Task: estimate the r2SCAN+D3(BJ) result for Sn₅CuO₆ (space group #6).
Answer: average DOS within approximately ±0.4 eV of the Fermi level 0.169 states/eV per atom

Q: What does MACE-MPA-0 (machine-learned potential) give for HfTiNb₂N₄ (space group #10)?
A: The formation enthalpy is -1.39 eV/atom.

Q: What does GFN1-xTB (tight binding) give for rutile RuO₂ (+1.2% biaxial strain in the (001) plane)?
A: The strain energy is 3.489 meV atom⁻¹ and the mean biaxial stress (tension positive) is 3.246 GPa.

Q: What does DFT-PBEsol give for PbZnSeTe (space group #156)?
A: The minimum optical phonon frequency ω_min at the Γ point (imaginary modes negative) is 18.66 1/cm.

Task: estimate the WC result for Zr₃Ti₂O₁₀ (space group #139) (at 4.5 GPa).
Answer: computed direct band gap 1.469 eV

Q: What does PET-OMat-S (machine-learned potential) give for 2H-AlN (+2.4% biaxial strain in the (11-20) plane, other dimensions held)?
A: The strain energy is 16.80 meV atom⁻¹ and the mean biaxial stress (tension positive) is 10.16 GPa.

Task: estimate the DFT (r2SCAN) result for LiNbO3-type InFeO₃ (remark: not the ground state).
Answer: magnetic moment 1.00 Bohr magnetons per atom

Task: estimate the HSE06@PBE result for GeSiO₄ (space group #4) (+0.75% shear strain between [001] and [010]).
Answer: computed direct band gap 5.911 eV